Ba1 Cu2 Pt3 (space group No. 191) was studied in PET-OMat-S (machine-learned potential), where its Voigt–Reuss–Hill shear modulus equals 51.07 GPa, its Young's modulus (Voigt–Reuss–Hill average) equals 133.9 GPa, its single-crystal elastic constant C11 equals 180.9 GPa, its single-crystal elastic constant C12 equals 83.15 GPa, its single-crystal elastic constant C13 equals 84.08 GPa and its single-crystal elastic constant C33 equals 202.3 GPa. Al3 Ga1 P2 Sb2 (space group No. 6) was studied in PET-MAD-S 1.6 (machine-learned potential), where its Voigt–Reuss–Hill shear modulus equals 36.44 GPa, its Young's modulus (Voigt–Reuss–Hill average) equals 92.00 GPa, its maximum zone-centre vibrational frequency of the computational cell equals 410.4 cm^-1, its enthalpy of mixing ΔH_mix from the Pmc21 end members Al2PSb and Ga2PSb equals -1.288 meV/atom, its ν_VRH equals 0.262 and its calculated Vickers hardness (empirical relation) equals 5.503 GPa. Within DFT (PBEsol), GaAlO3 (space group Cm) (remark: doubtful: it relaxed to a cell whose proportions differ from the given one's by over 8%) is found to have a Voigt–Reuss–Hill shear modulus of 54.74 GPa, a Young's modulus (Voigt–Reuss–Hill average) of 145.3 GPa, a maximum zone-centre vibrational frequency of the computational cell of 838.0 cm^-1, a ν_VRH of 0.327, a longitudinal acoustic velocity (polycrystalline average) of 7.667 km s⁻¹ and an isotropic aggregate VS of 3.886 km s⁻¹. Within PET-OMat-S (machine-learned potential), B4 Ni5 Rh1 Sc2 (space group No. 65) is found to have a Voigt–Reuss–Hill shear modulus of 111.8 GPa, a Young's modulus (Voigt–Reuss–Hill average) of 284.9 GPa, a maximum zone-centre vibrational frequency of the computational cell of 697.3 cm^-1, a ν_VRH of 0.275, a longitudinal acoustic velocity (polycrystalline average) of 7.298 km s⁻¹ and an isotropic aggregate VS of 4.068 km s⁻¹. Within PET-MAD-S 1.6 (machine-learned potential), Ba4 Cd3 Pt4 Zn1 (space group No. 44) is found to have a Voigt–Reuss–Hill shear modulus of 16.10 GPa, a Young's modulus (Voigt–Reuss–Hill average) of 43.80 GPa, a maximum zone-centre vibrational frequency of the computational cell of 168.0 cm^-1, an enthalpy of mixing ΔH_mix from the P63/mmc end members BaPtZn and BaPtCd of 3.952 meV/atom, a ν_VRH of 0.360 and a longitudinal acoustic velocity (polycrystalline average) of 2.926 km s⁻¹. Within PET-OMat-S (machine-learned potential), In1 Li1 Mg1 O3 (space group No. 44) is found to have a Voigt–Reuss–Hill shear modulus of 71.94 GPa, a Young's modulus (Voigt–Reuss–Hill average) of 180.5 GPa, a ν_VRH of 0.255, a longitudinal acoustic velocity (polycrystalline average) of 6.574 km s⁻¹, an isotropic aggregate VS of 3.772 km s⁻¹ and a Debye temperature from elastic constants of 567.5 K. Within MACE-MPA-0 (machine-learned potential), Au2 Hf1 Mg1 Si2 (space group No. 187) is found to have a Voigt–Reuss–Hill shear modulus of 49.71 GPa, a Young's modulus (Voigt–Reuss–Hill average) of 129.2 GPa, a single-crystal elastic constant C11 of 193.6 GPa, a single-crystal elastic constant C12 of 93.13 GPa, a single-crystal elastic constant C13 of 72.61 GPa and a single-crystal elastic constant C33 of 130.5 GPa. Within PET-MAD-S 1.6+D3(BJ) (machine-learned potential), Cd1 K2 S3 Te1 Th1 (space group No. 6) is found to have a Voigt–Reuss–Hill shear modulus of 19.00 GPa, a Young's modulus (Voigt–Reuss–Hill average) of 48.16 GPa, a maximum zone-centre vibrational frequency of the computational cell of 295.8 cm^-1, an enthalpy of mixing ΔH_mix from the P2/m end members K2CdThTe4 and K2CdThS4 of -8.341 meV/atom, a ν_VRH of 0.268 and a longitudinal acoustic velocity (polycrystalline average) of 3.575 km s⁻¹. Within SevenNet-0 (machine-learned potential), Hf1 Rh1 Zr2 (space group No. 123) is found to have a Voigt–Reuss–Hill shear modulus of 14.59 GPa, a Young's modulus (Voigt–Reuss–Hill average) of 42.05 GPa, a single-crystal elastic constant C11 of 149.0 GPa, a single-crystal elastic constant C12 of 116.4 GPa, a single-crystal elastic constant C13 of 107.0 GPa and a single-crystal elastic constant C33 of 121.8 GPa. Within PET-OMat-S (machine-learned potential), In1 Ti1 Zr1 (space group No. 194) is found to have a Voigt–Reuss–Hill shear modulus of 49.30 GPa, a Young's modulus (Voigt–Reuss–Hill average) of 126.4 GPa, a single-crystal elastic constant C11 of 165.8 GPa, a single-crystal elastic constant C12 of 80.55 GPa, a single-crystal elastic constant C13 of 52.66 GPa and a single-crystal elastic constant C33 of 167.5 GPa. Cu1 Hf4 Zn1 (space group No. 123) was studied in SevenNet-0 (machine-learned potential), where its Voigt–Reuss–Hill shear modulus equals 17.38 GPa, its Young's modulus (Voigt–Reuss–Hill average) equals 49.43 GPa, its single-crystal elastic constant C11 equals 126.0 GPa, its single-crystal elastic constant C12 equals 110.0 GPa, its single-crystal elastic constant C13 equals 93.92 GPa and its single-crystal elastic constant C33 equals 113.5 GPa. Within DFT (PBEsol), Ag2 Ge1 Mo1 N4 (space group No. 82) is found to have a Voigt–Reuss–Hill shear modulus of 33.60 GPa, a Young's modulus (Voigt–Reuss–Hill average) of 93.28 GPa, a single-crystal elastic constant C11 of 173.3 GPa, a single-crystal elastic constant C12 of 117.3 GPa and a single-crystal elastic constant C13 of 121.5 GPa. Within SevenNet-0 (machine-learned potential), Ta3Mo2 (space group R-3m) is found to have a Voigt–Reuss–Hill shear modulus of 34.42 GPa, a Young's modulus (Voigt–Reuss–Hill average) of 98.37 GPa, a single-crystal elastic constant C11 of 271.1 GPa, a single-crystal elastic constant C12 of 204.2 GPa, a single-crystal elastic constant C13 of 207.3 GPa and a single-crystal elastic constant C33 of 293.9 GPa. Within SevenNet-l3i5 (machine-learned potential), ordered Sr0.8Ca0.2O (space group No. 87) is found to have a Voigt–Reuss–Hill shear modulus of 56.57 GPa, a Young's modulus (Voigt–Reuss–Hill average) of 138.9 GPa, a single-crystal elastic constant C11 of 164.1 GPa, a single-crystal elastic constant C12 of 47.39 GPa, a single-crystal elastic constant C13 of 44.42 GPa and a single-crystal elastic constant C33 of 165.7 GPa. Within SevenNet-l3i5 (machine-learned potential), Ag1 Cd2 Sc1 (space group No. 225) is found to have a Voigt–Reuss–Hill shear modulus of 10.88 GPa, a Young's modulus (Voigt–Reuss–Hill average) of 31.00 GPa, a single-crystal elastic constant C11 of 71.01 GPa, a single-crystal elastic constant C12 of 67.75 GPa, a single-crystal elastic constant C44 of 28.89 GPa and a ν_VRH of 0.425. Within PET-MAD-S 1.6+D3(BJ) (machine-learned potential), As1 P1 Te3 (space group No. 8) is found to have a Voigt–Reuss–Hill shear modulus of 17.13 GPa, a Young's modulus (Voigt–Reuss–Hill average) of 40.98 GPa, a maximum zone-centre vibrational frequency of the computational cell of 283.6 cm^-1, an enthalpy of mixing ΔH_mix from the C2/m end members As2Te3 and P2Te3 of 5.931 meV/atom and a ν_VRH of 0.196. Within DFT (PBEsol), Al1 Ga4 In2 Sb7 (space group No. 44) is found to have a Voigt–Reuss–Hill shear modulus of 26.62 GPa, a Young's modulus (Voigt–Reuss–Hill average) of 67.53 GPa, a ν_VRH of 0.269, a calculated Vickers hardness (empirical relation) of 4.020 GPa, a longitudinal acoustic velocity (polycrystalline average) of 3.935 km s⁻¹ and an isotropic aggregate VS of 2.214 km s⁻¹. Ca4 Mg1 (space group No. 87) was studied in PET-OMAD-S (machine-learned potential), where its Voigt–Reuss–Hill shear modulus equals 10.69 GPa, its Young's modulus (Voigt–Reuss–Hill average) equals 27.20 GPa, its single-crystal elastic constant C11 equals 34.56 GPa, its single-crystal elastic constant C12 equals 12.12 GPa, its single-crystal elastic constant C13 equals 14.56 GPa and its single-crystal elastic constant C33 equals 28.31 GPa. Ni2 Pb1 Sc1 (space group No. 225) was studied in SevenNet-l3i5 (machine-learned potential), where its Voigt–Reuss–Hill shear modulus equals 32.33 GPa, its Young's modulus (Voigt–Reuss–Hill average) equals 87.48 GPa, its single-crystal elastic constant C11 equals 118.6 GPa, its single-crystal elastic constant C12 equals 89.52 GPa, its single-crystal elastic constant C44 equals 54.71 GPa and its ν_VRH equals 0.353. Within PET-OMAD-S (machine-learned potential), L21 Rh2CuSn is found to have a Voigt–Reuss–Hill shear modulus of 62.02 GPa, a Young's modulus (Voigt–Reuss–Hill average) of 167.5 GPa, a single-crystal elastic constant C11 of 225.3 GPa, a single-crystal elastic constant C12 of 167.5 GPa, a single-crystal elastic constant C44 of 102.7 GPa and a ν_VRH of 0.350. Within PET-MAD-S 1.6 (machine-learned potential), Hg3 Mg1 S2 Te2 (space group No. 160) is found to have a Voigt–Reuss–Hill shear modulus of 8.89 GPa, a Young's modulus (Voigt–Reuss–Hill average) of 24.94 GPa, a single-crystal elastic constant C11 of 64.92 GPa, a single-crystal elastic constant C12 of 32.03 GPa, a single-crystal elastic constant C13 of 29.37 GPa and a single-crystal elastic constant C33 of 71.51 GPa. CdPbBr6 (space group R-3) was studied in SevenNet-l3i5 (machine-learned potential), where its Voigt–Reuss–Hill shear modulus equals 5.32 GPa, its Young's modulus (Voigt–Reuss–Hill average) equals 13.96 GPa, its single-crystal elastic constant C11 equals 14.87 GPa, its single-crystal elastic constant C12 equals 6.43 GPa, its single-crystal elastic constant C13 equals 14.50 GPa and its single-crystal elastic constant C33 equals 34.46 GPa. Hf1 Mg1 N4 Ti1 Zn1 (space group No. 10) was studied in N12, where its Voigt–Reuss–Hill shear modulus equals 122.9 GPa, its Young's modulus (Voigt–Reuss–Hill average) equals 309.1 GPa, its maximum zone-centre vibrational frequency of the computational cell equals 685.8 cm^-1, its ν_VRH equals 0.258, its longitudinal acoustic velocity (polycrystalline average) equals 7.042 km s⁻¹ and its isotropic aggregate VS equals 4.022 km s⁻¹. Au1 Ca2 Pd1 (space group No. 38) was studied in PET-OMAD-S (machine-learned potential), where its Voigt–Reuss–Hill shear modulus equals 24.56 GPa, its Young's modulus (Voigt–Reuss–Hill average) equals 63.64 GPa, its ν_VRH equals 0.296, its longitudinal acoustic velocity (polycrystalline average) equals 3.531 km s⁻¹, its isotropic aggregate VS equals 1.901 km s⁻¹ and its Debye temperature from elastic constants equals 220.8 K. Within WC, GaB2P3 (space group P3m1) is found to have a Voigt–Reuss–Hill shear modulus of 78.05 GPa, a Young's modulus (Voigt–Reuss–Hill average) of 193.0 GPa, a single-crystal elastic constant C11 of 211.8 GPa, a single-crystal elastic constant C12 of 54.77 GPa, a single-crystal elastic constant C13 of 68.96 GPa and a single-crystal elastic constant C33 of 310.1 GPa. CaZrP2 (space group R-3m) was studied in PET-OMAD-S (machine-learned potential), where its Voigt–Reuss–Hill shear modulus equals 52.61 GPa, its Young's modulus (Voigt–Reuss–Hill average) equals 130.3 GPa, its single-crystal elastic constant C11 equals 152.6 GPa, its single-crystal elastic constant C12 equals 41.26 GPa, its single-crystal elastic constant C13 equals 56.98 GPa and its single-crystal elastic constant C33 equals 131.8 GPa. Ti3 Y1 (space group No. 63) was studied in PET-OMat-S (machine-learned potential), where its Voigt–Reuss–Hill shear modulus equals 29.28 GPa, its Young's modulus (Voigt–Reuss–Hill average) equals 77.45 GPa, its ν_VRH equals 0.322, its longitudinal acoustic velocity (polycrystalline average) equals 4.874 km s⁻¹, its isotropic aggregate VS equals 2.495 km s⁻¹ and its Debye temperature from elastic constants equals 303.9 K. Within PET-OMat-S (machine-learned potential), Ni8 Sn1 (space group No. 139) is found to have a Voigt–Reuss–Hill shear modulus of 68.65 GPa, a Young's modulus (Voigt–Reuss–Hill average) of 182.9 GPa, a single-crystal elastic constant C11 of 298.5 GPa, a single-crystal elastic constant C12 of 96.75 GPa, a single-crystal elastic constant C13 of 151.2 GPa and a single-crystal elastic constant C33 of 242.2 GPa. Al1 Cu2 Se4 Tl1 (space group No. 82) was studied in SevenNet-l3i5 (machine-learned potential), where its Voigt–Reuss–Hill shear modulus equals 17.55 GPa, its Young's modulus (Voigt–Reuss–Hill average) equals 47.75 GPa, its single-crystal elastic constant C11 equals 71.73 GPa, its single-crystal elastic constant C12 equals 48.73 GPa, its single-crystal elastic constant C13 equals 49.66 GPa and its single-crystal elastic constant C33 equals 75.13 GPa. Within PET-OMat-S (machine-learned potential), Ti6In2P (space group P-62m) is found to have a Voigt–Reuss–Hill shear modulus of 43.88 GPa, a Young's modulus (Voigt–Reuss–Hill average) of 115.9 GPa, a single-crystal elastic constant C11 of 167.7 GPa, a single-crystal elastic constant C12 of 68.89 GPa, a single-crystal elastic constant C13 of 93.68 GPa and a single-crystal elastic constant C33 of 122.9 GPa. Hg1 K4 Sb2 (space group No. 166) was studied in PET-OMAD-S+D3(BJ) (machine-learned potential), where its Voigt–Reuss–Hill shear modulus equals 6.67 GPa, its Young's modulus (Voigt–Reuss–Hill average) equals 17.50 GPa, its single-crystal elastic constant C11 equals 26.09 GPa, its single-crystal elastic constant C12 equals 10.73 GPa, its single-crystal elastic constant C13 equals 7.31 GPa and its single-crystal elastic constant C33 equals 36.68 GPa. Hf1 Si1 Ti1 (space group No. 139) was studied in PET-MAD-S 1.6 (machine-learned potential), where its Voigt–Reuss–Hill shear modulus equals 61.12 GPa, its Young's modulus (Voigt–Reuss–Hill average) equals 156.9 GPa, its single-crystal elastic constant C11 equals 161.2 GPa, its single-crystal elastic constant C12 equals 113.8 GPa, its single-crystal elastic constant C13 equals 77.17 GPa and its single-crystal elastic constant C33 equals 230.0 GPa.